Calculated properties

AlN:Si with compensating cation vacancies, layered hexagonal with the layers fixed flat, cation-site fractions 6.25% Si and 2.08% vacant, Al44Si3N48 SQS supercell, one configuration, coherent with wurtzite (0001) at -3% biaxial strain by LDA (remark: not checked against measurements) -> energy difference from the wurtzite film, E − E_film(wurtzite) 617.9 meV per formula unit
(Zn, Ti) co-doped layered hexagonal AlN with 16.7% Zn and 16.7% Ti on the cation sites, layers held flat, Al32Zn8Ti8N48 SQS supercell, one configuration, coherent with wurtzite (0001) at 0% biaxial strain by PBEsol (remark: not checked against measurements) -> energy difference from the wurtzite film, E − E_film(wurtzite) 293.3 meV per formula unit
Al0.75Sc0.25N:Si with compensating cation vacancies, layered hexagonal with the layers fixed flat, cation-site fractions 6.25% Si and 2.08% vacant, Al32Sc12Si3N48 SQS supercell, one configuration, coherent with wurtzite (0001) at 0% biaxial strain by HSE06 on r2SCAN+rVV10 geometries (remark: not checked against measurements) -> energy difference from the wurtzite film, E − E_film(wurtzite) 283.7 meV per formula unit